Calculated properties

At the transition-state theory on HSE06-D3(BJ)//r²SCAN+rVV10 with a ωB97M-V cluster correction level, the reaction SiH2(g) + CH3* → CH2(SiH3)* (insertion in a surface bond) at a surface Si atom on otherwise H-covered 4H-SiC(11-20) (a neighbouring C bears H, 1.07 nm² cell) (remark: not checked against measurements) shows a log_10 r for barrier crossing from the gas phase (r in s⁻¹ per unoccupied site, p = 1 Torr, T = 1100 °C) of 0.6, a log_10 r for barrier crossing from the gas phase (r in s⁻¹ per unoccupied site, p = 1 Torr, T = 1350 °C) of 1.1 and a log_10 r for barrier crossing from the gas phase (r in s⁻¹ per unoccupied site, p = 1 Torr, T = 1600 °C) of 1.5. At the LAK on r²SCAN geometries level, an In atom (bonded to 6 O; 3.52 Å from the defect) at interstitial H (charge +1; as a hydroxyl; nearest metals In at 2.6 Å, Ga at 2.6 Å, In at 2.7 Å, In at 2.8 Å and In at 3.5 Å) in amorphous oxide of In and Ga in the atomic ratio 2:1 (remark: such values missed their lab check, which had only other elements; a learned potential made the glass) shows a ¹¹⁵In nuclear quadrupole coupling constant (C_Q) of 306 MHz. At the r²SCAN+rVV10//rev-vdW-DF2 level, CH3O adsorbed on Mo(321) precovered with 3.0 (CH3)3CN per nm² (1.67 nm² cell) (remark: the same calculation in rev-vdW-DF2 missed its lab check on clean surfaces; the layer has a lower arrangement that the search missed; the search may have missed a lower arrangement of the layer; the clean surface's cell may differ in width) shows an adsorption energy difference from the bare surface (positive if weaker) of 0.16 eV. At the rev-vdW-DF2//r²SCAN+rVV10 level, the etch step *Zn + *OH + HF(g) + NH3(g) → *Zn-F + H2O(g) + NH3(g) (HF turning OH into H2O, with NH3 as the proton's relay) on hydroxyl-covered wurtzite ZnO(0001) bearing 5.6 μ-OH per nm² (1.08 nm² cell) (remark: not checked against measurements; the polar slab has an unscreened field) shows an E_coads (both molecules before reaction, negative when bound) of -1.06 eV, an energy of the separated products relative to the separated reactants of -0.23 eV, an overall reaction energy at the best site identified (reactants and products both separated) of -0.47 eV and an energy of the adsorbed products relative to the separated reactants of -2.06 eV. According to rev-vdW-DF2, an ordered monolayer of the sulfonic acid C6H6O3S (R-SO3H → RSO3* + ½ H2, R = phenyl) on bare (111)-oriented silver surface (3.47 molecules per nm², 1 per cell) (remark: this kind of calculation missed its lab check) has a molecular layer thickness, taken as the vertical distance from the uncoated surface's top atom to the layer's top atom, H not counted of 7.2 Å. According to r²SCAN+rVV10, zinc blende GaN with Li on 12.5% of the cation sites and Ti on 25% of the cation sites (stress-free, one quasi-random Ga30Ti12Li6N48 cell) has a N effective coordination number of 3.8 and a mean N bond length of 1.947 Å. At the rev-vdW-DF2 level, the reaction HCl* → Cl* + H* on Si-terminated PtSi(011) (axes b < a < c) precovered with 10.1 Si per nm² (1.58 nm² cell) (remark: this method missed its lab check on clean surfaces' barriers) shows an energy barrier for the surface reaction from the adsorbed initial state of 0.05 eV, an Ea,rev (from separately adsorbed products) of 1.62 eV, a transition-state energy relative to the gas-phase reactant of -0.29 eV and a change in transition-state energy from the clean surface, with both energies relative to the gas of -0.19 eV. According to LDA, Pca2₁ Hf₀.₅Zr₀.₅O₂ with Al on 9.38% and V on 9.38% of the cation sites (stress-free, one quasi-random Hf13Zr13Al3V3O64 cell, single domain, axis 1 the long one and 3 along the polarization as counted from fluorite) (remark: not checked against measurements) has a C11 of 315 GPa, a C22 of 354 GPa, a C33 of 354 GPa, a C23 of 124 GPa, a C13 of 102 GPa and a C12 of 134 GPa.